We ran PBEsol on the band of the Ge-B stretch of BH2 bonded to two Ge (mixed with the skeletal bend at Ge bonded to B, Ge and two Si; the lower in wavenumber of 2 such; one mode per cell) at the reacting site after the step BH3(g) → BH2* + H* (at the two atoms of one dimer (bare Ge and bare Ge)) on bare Si(001) slab with the (2×1) reconstruction (2.4 nm² supercell) (remark: not checked against measurements; the product may have lower forms; rough, from few k-points) and found that its per-cell infrared absorption intensity summed over x and y in the surface plane is 17 km/mol. We ran r2SCAN+rVV10 on the band of the wag of CH2 bonded to C and Si (one mode per cell) at the reacting site after the step O-H* + Si(nPr)Cl3 → O-Si(nPr)Cl2* + HCl on amorphous SiO<sub>2</sub> with a surface OH density of 4.1 nm⁻² (1.5 nm² supercell) (remark: not checked against measurements; one small patch, and a learned potential made the glass; the product may have lower forms) and found that its IR intensity per cell from the dynamic dipole normal to the surface is 12 km/mol. When the band of the symmetric Mo-Cl stretch of Cl bonded to Mo (one mode per cell) at the reacting site before the step N-MoCl4* + NH3 → N-MoCl3(NH2)* + HCl (earlier: MoCl5 binds at N-H and loses Cl as HCl; one surface proton had also moved) on β-Si<sub>3</sub>N<sub>4</sub>(0001) functionalized with NH<sub>2</sub> at 6.0/nm² and NH at 6.0/nm² (1.5 nm² supercell) is calculated with rev-vdW-DF2 (remark: not checked against measurements; less sure, as it couples to atoms that were held), the IR intensity per cell from the dynamic dipole normal to the surface is 10 km/mol. We ran rev-vdW-DF2 on the band of the O-H stretch of OH bonded to two Al (the higher in wavenumber of 2 such; 7 modes per cell) on hydroxylated alpha-Al<sub>2</sub>O<sub>3</sub> (0001) carrying 15.3 × 10¹⁴ bridging OH/cm² (1.4 nm² supercell) (remark: not checked against measurements) and found that its IR intensity per cell from the dynamic dipole normal to the surface is 76 km/mol. When the band of the bend of NH bonded to three Al (the highest in wavenumber of 3 such; one mode per cell) at the reacting site after the step N-H* + HfCl4 → N-HfCl3* + HCl on NH<sub>2</sub>/H-terminated AlN(10-10) (one NH<sub>2</sub> on each surface Al, one H on each surface N) (0.9 nm² supercell) is calculated with rev-vdW-DF2 (remark: not checked against measurements; the product may have lower forms), the IR intensity per cell from the dynamic dipole normal to the surface is 0.1 km/mol. We ran rev-vdW-DF2 on the band of the rock of SiH3 bonded to Si (mixed with the motion of the slab's own bonds; 4 modes per cell) at the reacting site after the step Si2H6(g) → SiH3* + SiH3* (at the two atoms of one dimer (bare Si and bare Si)) on otherwise H-covered Si0.25Ge0.75(001)-2×1 (2.5 nm² cell) (remark: not checked against measurements; the product may have lower forms) and found that its IR intensity per cell from the dynamic dipole normal to the surface is 1.0 km/mol.